Simulation summary

At the LAK level, Sc2GaAlO6 (space group Cm) shows a mean electron mass of 1.63 electron masses.
At the PBE level, ScGaO₃ (space group R3c) (-2% uniaxial strain along [0001]) shows a mean electron mass of 0.51 electron masses.
According to LDA, Ge4SSeTe2 (space group Pm) (remark: doubtful: the gap is so narrow that the bands may be inverted) has a mean electron mass of 0.24 electron masses.
According to SCAN, AlBNAs (space group R3m) has a mean electron mass of 0.35 electron masses.